crystal	symmetry	method	remark	net magnetic moment μ [Bohr magnetons per atom]
NaBiP2S6	R3	r²SCAN+rVV10	-	0.00
As4O4Cl12	I-4	r²SCAN+D4	-	0.00
YOsSi	P4/nmm	GGA-PBE	-	0.00
strontium iodide	Fm-3m	GGA-PBE	-	0.00
AlSrLiAs2	P2/m	r²SCAN	-	0.00
Rb2Mn3S4	Ibam	r²SCAN+rVV10	-	0.00
Be2Pd	P63/mmc	r²SCAN	-	0.00
Cr6SiS	Pm-3	GGA-PBE	-	0.00
PbFCl-type barium fluorobromide	-	r²SCAN+rVV10	-	0.00
C5H8O4Se3	P1	r²SCAN+D3	-	0.00
Ti3HfAs2	Pmn21	r²SCAN	the magnetic order is undecided	0.00
chromium sulfide chloride	Pmmn	GGA-PBE	-	1.00
PtRb2Te	Cmcm	r²SCAN+rVV10	-	0.00
Al2BaGeS6	P1	r²SCANh	-	0.00
V4Cs2O11	Pmm2	r²SCAN+rVV10	-	0.00
CuCoMnF6	Pc	r²SCAN+U	the magnetic order is undecided	0.00
MgCs2Br4	I4/mmm	HSEsol	-	0.00
CaSn2F6	Ibam	GGA-PBE	-	0.00
HfCo2	P63/mmc	r²SCAN	-	0.76
CrCu4Br6Cl	F-43m	r²SCAN+U	-	0.25
CuSeO4·H2O	P-1	r²SCAN	-	0.00
Nb4ReN3H2	P-6m2	r²SCAN	-	0.00
Cs4TeCl2	P4/mmm	r²SCAN+rVV10	-	0.00
thallium monosulfide	Pna21	r²SCAN	-	0.00
Ni3Mg5Li2O10	P-1	r²SCAN	the magnetic order is undecided	0.20
GeSi2As	P-3m1	r²SCAN	-	0.00
ZnMn2Na3P3	P3m1	r²SCAN+rVV10	-	0.00
CsTlP2S6	C2	r²SCAN+rVV10	-	0.00
LiNi3O4	Immm	r²SCAN	the magnetic order is undecided	0.00
Pt2K3RbC4	P-3m1	r²SCAN+rVV10	-	0.00
Ti2C	P-3m1	r²SCAN	-	0.00
LaCo6	C2/m	GGA-PBE	-	1.19